hydrogenated amorphous silicon carbonitride (SiCN:H) with 39% H (modelled as Si36N22C28H54), reaction Si-N + H2 → Si-H + H-N of one molecule with one Si-N bond, at one 1.79 Å bond picked for a low transition state, with the attacked Si bonded to 1 N and 3 C, and the leaving N to 3 Si at angles of 106° and 115° to the bond / r²SCAN+rVV10 (remark: this method missed its lab check on reaction energies; the glass is a bond-switching model) / ΔG$_{rxn}$ (25 °C, each gas at 1 bar): 0.74 eV / ΔG$_{rxn}$ (400 °C, each gas at 1 bar): 1.22 eV / ΔG$_{rxn}$ (900 °C, each gas at 1 bar): 1.87 eV
regular-density glassy SiO$_2$ (structure created by bond switching), reaction Si-O + H2O → Si-OH + H-O of one molecule with one Si-O bond, one typical bond, r = 1.6 Å, θ(Si–O–Si) = 156°, nearest neighbors of attacked Si: 4 O, of leaving O: 2 Si / r²SCAN+rVV10 (remark: this method missed its lab check on reaction energies; the glass is a bond-switching model) / ΔG$_{rxn}$ (25 °C, each gas at 1 bar): 0.90 eV / ΔG$_{rxn}$ (400 °C, each gas at 1 bar): 1.49 eV / ΔG$_{rxn}$ (900 °C, each gas at 1 bar): 2.23 eV
organosilicate glass (SiCOH) with two methyl groups to three Si (modelled as Si27C18O45H54), reaction Si-CH3 + NH3 → Si-NH2 + CH4 of one molecule with one Si-CH3 bond, at one 1.84 Å bond picked as typical, with the attacked Si bonded to 3 O and 1 C, and the leaving C to 3 H and 1 Si at angles of 109°, 110° and 113° to the bond / r²SCAN+rVV10 (remark: this method missed its lab check on reaction energies; the glass is a bond-switching model) / reaction free energy ΔG (T = 25 °C, p = 1 bar for each gas, byproduct desorbed into the gas): -0.69 eV / reaction free energy ΔG (T = 400 °C, p = 1 bar for each gas, byproduct desorbed into the gas): -0.65 eV / reaction free energy ΔG (T = 900 °C, p = 1 bar for each gas, byproduct desorbed into the gas): -0.59 eV
organosilicate glass (SiCOH) with CH2 as a quarter of its bridges (modelled as Si32C16O48H32), reaction Si-O + NH3 → Si-NH2 + H-O of one molecule with one Si-O bond, at one 1.62 Å bond picked for a low transition state, with the attacked Si bonded to 4 O, and the leaving O to 2 Si at an angle of 135° to the bond / r²SCAN+rVV10 (remark: this method missed its lab check on reaction energies; the glass is a bond-switching model) / ΔG$_{rxn}$ (25 °C, each gas at 1 bar): 0.84 eV / ΔG$_{rxn}$ (400 °C, each gas at 1 bar): 1.44 eV / ΔG$_{rxn}$ (900 °C, each gas at 1 bar): 2.18 eV